DFT results

Task: estimate the HSE06 result for the (11-20) facet of rhombohedral CdMnS2 (R3m, no. 160) (6.1 Å thin film) (remark: not the ground state).
Answer: electron affinity 3.60 eV

Task: estimate the PET-OMat-S (machine-learned potential) result for La2Ni2In (P4/mbm).
Answer: volume 22.7 Å³ per atom

In the lab, KF (Fm-3m) shows an ionisation energy of 10.44 eV (photoelectric threshold).
Q: What does r²SCAN give for the (0 0 1) facet of cubic KF (Fm-3m, no. 225) (8.1 Å thin film)?
A: The ionization potential is 6.36 eV.

Q: What does PET-OMAD-S (machine-learned potential) give for scandium substituting for titanium in orthorhombic TiSi (Cmmm, no. 65) (1/16 substitution)?
A: The substitution energy is 0.19 eV.

Task: estimate the PBE result for a neutral selenium monovacancy in a sheet of HfSSe (36-atom supercell) (remark: doubtful).
Answer: work function 4.82 eV

Task: estimate the r²SCAN result for a (110) film of LaAlGe (about 8 Å thick, with In for the outermost Al).
Answer: density of states within about 0.2 eV of the Fermi level 0.480 states/eV per atom

Q: What does PBE give for an isolated sheet of monoclinic W2Se3Te (C2/m, no. 12) (thickness 1 layer)?
A: The calculated smallest direct gap is 1.449 eV.

Task: estimate the PBE+D3(BJ) result for a (001) film of MgS (about 10 Å thick, with Ca for the outermost Mg).
Answer: ionization potential 4.66 eV

Task: estimate the rev-vdW-DF2 result for a neutral germanium monovacancy (next to 3 Ge and 1 Si) in triclinic Ge3Si (P-1, no. 2) (32-site supercell, μ_Si at the Si-rich limit) (remark: doubtful: it includes the strain energy of another functional's geometry).
Answer: formation energy 2.26 eV

Task: estimate the PBEsol result for a neutral indium monovacancy (site 2 of 4) in trigonal In4Ga3AlN8 (P3m1, no. 156) (48-atom cell, chemical potentials of the pure elements).
Answer: formation energy 6.39 eV

Task: estimate the PBEsol result for rhombohedral Sc2Y (R-3m, no. 166).
Answer: formation energy 0.04 eV per atom

Task: estimate the PBE result for the (0 1 0) facet of monoclinic ScMnAu4 (C2/m, no. 12) (7.2 Å thin film).
Answer: mean distance to the nearest neighbour 2.737 Å, distance between the film's outermost nuclei 5.366 Å and shortest distance between two atoms 2.677 Å